Simulation summary

Q: What does r2SCAN give for the (111) surface plane of cubic Li6NI3 in Fm-3m (remark: perhaps lowered by a distortion)?
A: The specific surface energy is 0.32 J/m2.

Q: What does r2SCAN+U give for the (11-20) surface plane of rhombohedral MnTe6O13 in R-3?
A: The specific surface energy is 0.41 J/m2.

Task: estimate the r2SCAN result for the (110) surface of Sr2RhO5 in Pna21 (remark: may be polar).
Answer: specific surface energy 0.65 J/m2

Task: estimate the r2SCAN result for the (20-1) surface plane of monoclinic Na2RuTaO6 in P21/c.
Answer: specific surface energy 1.12 J/m2

Task: estimate the r2SCAN result for the (100) surface plane of orthorhombic Si2O3Se in Ima2.
Answer: specific surface energy 1.28 J/m2

Task: estimate the r2SCAN result for the (100) surface plane of tetragonal VBO4 in I-4.
Answer: specific surface energy 0.27 J/m2

Task: estimate the r2SCAN result for the (10-10) surface plane of hexagonal CaBe3O4 in P-62c (remark: perhaps lowered by a distortion).
Answer: specific surface energy 1.13 J/m2

Q: What does r2SCAN+U+rVV10 give for the (110) surface plane of orthorhombic NaMnVO4 in Pnma?
A: The specific surface energy is 0.82 J/m2.

Q: What does r2SCAN give for the (111) surface of L12 Mn3Ge in Pm-3m?
A: The specific surface energy is 1.33 J/m2.

Q: What does r2SCAN give for the (001) surface of K3LiGe4 in Pnma?
A: The specific surface energy is 0.34 J/m2.

Q: What does r2SCAN give for the (100) surface plane of orthorhombic Mn2Co4B3 in Pmma?
A: The specific surface energy is 2.50 J/m2.

Task: estimate the PBEsol result for the (116) surface plane of tetragonal Nb2Fe in I4/mmm.
Answer: specific surface energy 2.58 J/m2

Task: estimate the r2SCAN result for the (10-10) surface plane of hexagonal Ti3W2B4C3 in P-6m2.
Answer: specific surface energy 3.47 J/m2

Task: estimate the r2SCAN+rVV10 result for the (011) surface of CoBi3 in P21/c.
Answer: specific surface energy 0.33 J/m2

Q: What does r2SCAN give for the (100) surface plane of tetragonal Mn2FeOs in P4/mmm?
A: The specific surface energy is 2.43 J/m2.

Task: estimate the r2SCAN+rVV10 result for the (10-1) surface plane of monoclinic HfSe2S in P21/m.
Answer: specific surface energy 0.31 J/m2

Q: What does r2SCAN give for the (10-11) surface plane of rhombohedral NaAlGe3O8 in R-3m?
A: The specific surface energy is 0.98 J/m2.

Task: estimate the r2SCAN result for the (11-1) surface plane of monoclinic Rb3SiTe3 in C2/m.
Answer: specific surface energy 0.26 J/m2

Task: estimate the r2SCAN result for the (110) surface of AlVO4 in P2/c.
Answer: specific surface energy 1.02 J/m2

Q: What does r2SCAN+rVV10 give for the (010) surface plane of monoclinic As4Te4 in P21/c?
A: The specific surface energy is 0.22 J/m2.

Task: estimate the r2SCAN result for the (107) surface of Sr2Mn2OSe2F2 in I4/mmm.
Answer: specific surface energy 0.74 J/m2

Q: What does r2SCAN give for the (21-30) surface of NaZnAsO4 in P63 (remark: perhaps lowered by a distortion)?
A: The specific surface energy is 0.90 J/m2.

Task: estimate the r2SCAN result for the (110) surface plane of cubic Sc4Pt4BiSb3 in P-43m (remark: may be polar).
Answer: specific surface energy 1.29 J/m2

Q: What does r2SCAN give for the (31-1) surface plane of monoclinic La3Rh2Ge4 in C2/m?
A: The specific surface energy is 1.01 J/m2.

Q: What does r2SCAN+rVV10 give for the (10-1) surface plane of triclinic Cs8VAs14O3F in P1 (remark: perhaps lowered by a distortion)?
A: The specific surface energy is 0.22 J/m2.

Q: What does r2SCAN give for the (101) surface plane of orthorhombic Ta4Mn5CoAl2 in Amm2?
A: The specific surface energy is 2.77 J/m2.

Task: estimate the r2SCAN result for the (10-10) surface plane of hexagonal tungsten trioxide in P63 (remark: may be polar).
Answer: specific surface energy 2.30 J/m2

Q: What does r2SCAN give for the (110) surface plane of orthorhombic YMgCu4 in Cmmm?
A: The specific surface energy is 1.25 J/m2.

Task: estimate the r2SCAN result for the (001) surface plane of tetragonal Mn4CuGe in P4/mmm.
Answer: specific surface energy 1.10 J/m2

Task: estimate the r2SCAN result for the (110) surface of LaNb2O6 in Pnma.
Answer: specific surface energy 1.08 J/m2

Task: estimate the r2SCAN result for the (010) surface plane of orthorhombic Cu2SiS3 in Cmc21.
Answer: specific surface energy 0.40 J/m2

Q: What does r2SCAN+rVV10 give for the (100) surface of MgBeTe2 in I-42d?
A: The specific surface energy is 0.65 J/m2.